Q: What does HSE06 give for the Mo-Ir-Ni compound MoIrNi in P21/m?
A: The D(E) averaged from about 0.2 eV below to about 0.2 eV above E_F is 0.551 states/eV per atom.